First-principles data

Task: estimate the DFT (r2SCAN) result for an O atom (bonded to 2 Ga and 1 Zn; 2.96 Å from the defect) at interstitial H (charge -1; as a hydroxyl; nearest metals Ga at 2.4 Å, In at 2.6 Å, In at 2.8 Å, Ga at 2.8 Å and In at 2.8 Å) in amorphous InGaZnO4 of low density (5.53 g/cm³) (remark: not checked against measurements; a learned potential made the glass; the structure isn't a minimum in HSE06; metals trap two of the electrons, and in HSE06 such forms are almost never as stable as charge +1; includes a lasting rearrangement of the glass; without the cell's charged background, about 0.2 eV higher per unit of positive charge; with the core hole its sign may differ).
Answer: initial-state O 1s binding-energy shift (relative to its element's mean in the defect-free film) 0.37 eV and initial-state O 1s binding-energy shift (relative to the same atom without the defect) -0.05 eV